First-principles data

formula, space group, theory, remark, energy of mixing from Pb3Si3N8 and Hf3Si3N8 in the P-6 structure [meV/atom]
monoclinic Hf1 N8 Pb2 Si3, #6, GGA-PBE, doubtful: the cell and its end members may not have kept one structure, 0.471